Simulation summary

1. scheelite GeO₄Zr, neutral O-site vacancy (VO), O-rich conditions: DFT-r2SCAN formation energy 4.40 eV
2. CsMo₂O₈Y(100) (space group P2/c), a half layer of Cs termination above O: DFT-r2SCAN tensile surface stress averaged over directions -0.2 N/m
3. NY₃Zn(100) (space group Pm-3m), Y₂N termination above YZn: DFT-r2SCAN work function 3.11 eV
4. O₁₂Pb₄Ti₃Zr (space group I4mm), Al on the Ti site (AlTi), site multiplicity 4, Wyckoff letter b, coordinates 0, 0.5, 0.27: r2SCAN with HSE06 band edges (remark: further charges may be stable) unpaired electrons (charge 0) 1, unpaired electrons (charge -1) 0.00
5. low quartz (O₂Si), F on the O site neighboring Mg on the Si site (FO–MgSi): DFT-HSE06 (remark: F_O–Mg_Si(-3) may not be converged; at or just beyond a band edge in HSE06) transition level above valence band (-1/-3) 7.81 eV, transition level below conduction band (-1/-3) -0.02 eV
6. HP2-S₂Si, S-site vacancy (VS), reduced coordinates (0.41, 0.14, 0.58), position 4e: DD-RSH-CAM transition level above valence band (+2/0) 1.37 eV, transition level below conduction band (+2/0) 3.31 eV, transition level above valence band (0/-1) 4.04 eV, transition level below conduction band (0/-1) 0.65 eV, transition level above valence band (-1/-2) 4.42 eV, transition level below conduction band (-1/-2) 0.27 eV
7. NaO₂Pr (space group I4₁/amd), Eu on the Pr site (EuPr): r2SCAN with HSE06 band edges unpaired electrons outside 4f shells (charge +1) 5, unpaired electrons outside 4f shells (charge 0) 6, unpaired electrons outside 4f shells (charge -1) 7
8. BaZnGe (space group P63/mmc), (10-11) surface, ending in half a plane of Ba over Zn: DFT-r2SCAN tensile surface stress averaged over directions 0.4 N/m
9. Mg₂OS(101) (space group Pmmn), S termination above MgO, from the bulk band edges: DFT-r2SCAN ionization potential 6.26 eV
10. sillimanite (Al₂O₅Si), Si interstitial (Siᵢ): r2SCAN with HSE06 band edges transition level above valence band (+4/+3) 2.57 eV, transition level below conduction band (+4/+3) 4.50 eV, transition level above valence band (+1/0) 4.60 eV, transition level below conduction band (+1/0) 2.47 eV, transition level above valence band (0/-3) 6.34 eV, transition level below conduction band (0/-3) 0.73 eV
11. Al₂Cs₃Sb₃ (space group P2₁/m), Sb interstitial (Sbᵢ), at the defect's most favorable μ limit: r2SCAN+rVV10 with HSE06 band edges formation energy with Fermi level at valence band top (charge +3) 1.57 eV, formation energy with Fermi level at valence band top (charge +2) 1.38 eV, formation energy with Fermi level at valence band top (charge +1) 1.11 eV, formation energy with Fermi level at valence band top (charge 0) 1.75 eV, formation energy with Fermi level at valence band top (charge -1) 2.57 eV, formation energy with Fermi level at valence band top (charge -2) 4.18 eV
12. AsGa, Se on the As site neighboring Si on the Ga site (SeAs–SiGa): DFT-HSE06 binding energy (positive if they attract) (Se_As(+1) + Si_Ga(+1) → Se_As–Si_Ga(+2)) -0.58 eV, binding energy (positive if they attract) (Se_As(+1) + Si_Ga(+1) + 2 e⁻ → Se_As–Si_Ga(0)) -0.05 eV
13. B₄NiO₇(100) (space group Cmcm), O termination above B: r2SCAN+U outer atoms move out from slab middle (O) 0.06 Å
14. AgTe₂Y (space group P-42₁m), Y interstitial (Yᵢ): r2SCAN+rVV10 with HSE06 band edges (remark: further charges may be stable) unpaired electrons (charge +3) 0.00, unpaired electrons (charge +2) 1
15. CuMg2(PO4)2 (space group P-1), (001) surface, ending in O over O and Mg, from the bulk band edges: DFT-r2SCAN ionization potential 7.31 eV
16. O₆Sc₃Y(201) (space group Ia-3), O termination above ScO, Sc and 4 O, from the bulk band edges: DFT-r2SCAN electron affinity 1.39 eV